Calculations on Sr3Bi2O (space group Cmcm) with r2SCAN+rVV10 yield an interband ε2 (0.5 eV) of 4.8, an interband ε2 (0.75 eV) of 1.5, an interband ε2 (1 eV) of 1.0, an interband ε2 (1.25 eV) of 0.89, an interband ε2 (1.5 eV) of 0.77 and an interband ε2 (2 eV) of 1.4.
Calculations on Ca3Mg2Pd3 (space group No. 193) with r2SCAN yield an interband ε2 (0.5 eV) of 97, an interband ε2 (0.75 eV) of 63, an interband ε2 (1 eV) of 47, an interband ε2 (1.25 eV) of 26, an interband ε2 (1.5 eV) of 15 and an interband ε2 (2 eV) of 7.2.